Computed values

Task: estimate the r²SCAN+rVV10 result for interstitial Cr in γ-InSe.
Answer: chromium Bader net charge at a total defect charge of +2 1.17 e and chromium Bader net charge at a total defect charge of +1 0.96 e

Task: estimate the r²SCAN with HSE06 band edges result for a Ti-on-C substitution in orthorhombic Si2CN4 (Aea2) (remark: a charge may not be stable; a further charge may be stable; the carriers may be the host's own; this method missed its lab check).
Answer: maximum stable charge state 2 e and q_min (lowest stable charge state) -4 e

Task: estimate the r2SCAN result for extra O atom at an interstitial site near the amorphous Al2O3/amorphous InGa3Zn2O8 interface (5.8 Å into the amorphous InGa3Zn2O8 from interface 1, bonded to 1 O at charge +2, bonded to 1 Ga + 2 In + 1 Zn at charge -2) (remark: one site in one model; the glass itself may hold the carrier; the same calculation in HSE06 missed its lab check).
Answer: (+2/+1) charge transition level above the a-InGa3Zn2O8 VBM 0.18 eV

Task: estimate the ωB97M-V/SMD//B3LYP-D4 result for the second transition state in the aqueous cleavage of the Si-Si bond of SiH(NH2)2-SiH3 (a cluster model of silicon-rich nitride) by HF (3 further explicit waters, etchant at 1 mol/L, associative path; at this point: 2 H transfers).
Answer: Si-Si WBO (bond to leaving group) 0.95, IAO-derived charge of the silicon center 1.17 e and q_IAO(leaving Si) 0.34 e

Q: What does r2SCAN give for an O atom (bonded to 1 In and 2 Ga; to 2 In and 1 Ga without the defect; 2.87 Å from the defect) at an O vacancy holding two H (charge +2; as one H on metal and a hydroxyl; the missing O was bonded to 2 In and 2 Zn; nearest metals In at 2.1 Å, In at 2.1 Å, Zn at 2.2 Å, Zn at 2.5 Å and Ga at 3.4 Å) in amorphous InGaZnO4 (cooled at 3 K/ps) (remark: not checked against measurements; a learned potential made the glass; without the cell's charged background, about 0.2 eV higher per unit of positive charge; with the core hole its sign may differ)?
A: The initial-state chemical shift of the O 1s binding energy from its mean in the defect-free film is 0.01 eV and the O 1s binding energy shift in the initial-state approximation, relative to the same atom without the defect is -0.01 eV.

Q: What does BEEF-vdW on rev-vdW-DF2 geometries give for an ordered monolayer of the alkene C10H20 (C-H* + R-CH=CH2 → C-CH2CH2R*, R = octyl) on diamond(111), with one H on each top C atom (5.21 molecules per nm², 2 per cell) (remark: this kind of calculation missed its lab check; such changes were mostly too negative)?
A: The work function shift relative to the uncoated surface, from the vacuum potential step in the absence of band bending is -0.40 eV.

Task: estimate the r2SCAN result for a Zn-on-Al substitution in rhombohedral AlLaO3 (in its lowest form at each charge) (remark: rough, as the host's stress is far from linear; the supercell may bias an open shell's anisotropy; not checked against measurements).
Answer: dΔE_f/dε for (001) in-plane biaxial strain (positive in tension), q = +1, εF = 0 at the VBM -154 meV/%, strain derivative of the defect formation energy for uniaxial stress along [100] (tensile strain positive), charge state +1, EF at the VBM, minimum over defect orientations -53 meV/% and maximum strain derivative of the defect formation energy over orientations, uniaxial tension along [100], charge state +1, Fermi level at the VBM -16 meV/%

Task: estimate the ωB97M-V//ωB97X-D3(BJ) result for gaseous ScH(NMe2)2 (name: bis(dimethylamido)hydridoscandium).
Answer: proportion of N 2p character in the vertically ionised molecular orbital 70 %, proportion of H 1s character in the vertically ionised molecular orbital 18 %, proportion of Sc 3d character in the vertically ionised molecular orbital 6 % and root-mean-square (RMS) radius of the orbital from which the electron is removed in vertical ionization 1.6 Å

Task: estimate the PBEsol on HSE06 geometries result for Cr on Zr's site in monoclinic ZrO2 (P21/c) (charge -2, spin 2, about C1 symmetry, nucleus: Cr with 4 O at 1.98 to 2.12 Å, part of the defect and with the most spin) (remark: not checked against measurements).
Answer: eQV_zz/h at the ⁵³Cr nucleus -7.14 MHz

Task: estimate the ωB97X-D3(BJ) result for the reactant complex of the gas-phase ligand exchange Ti(N(CH3)2)2Cl2 + Al(CH3)3 → Ti(N(CH3)2)(CH3)Cl2 + Al(N(CH3)2)(CH3)2 (singlet).
Answer: Al–N distance (bond formed in the reaction) 1.95 Å and MBO of the Al–N bond that forms in the reaction 0.52

Task: estimate the HSE06 result for an In-on-Sn substitution complexed with an In-on-Sn substitution in cassiterite (SnO2) (charge -1, spin 1/2, about Cs symmetry).
Answer: net spin magnetization summed over all In sites -0.01 electrons, net spin magnetization summed over all O sites 1.02 electrons and net spin magnetization summed over all Sn sites -0.01 electrons

Task: estimate the RPBE//rev-vdW-DF2 result for NiCl on Ni/Si-terminated NiSi(111) with 5.2 preadsorbed I atoms/nm² (1.16 nm² cell) (remark: the same calculation in rev-vdW-DF2 missed its lab check on clean surfaces; the layer rearranges into a higher form than its reference, and a lower one may exist).
Answer: formation energy referenced to solid Ni and gas-phase HCl and H2 -0.68 eV and E_ads − E_ads(clean surface), positive if weaker 0.93 eV